When interstitial H in amorphous In-Ga-Zn oxide (In:Ga:Zn = 3:1:1) (168-atom sample no. 2) is calculated with r2SCAN (remark: a learned potential made the glass; not checked against measurements; the RPA puts such levels lower in energy; the trap may ionise in a larger cell), the transition level below conduction band (+1/-1, between each charge's most stable site) is -0.99 eV.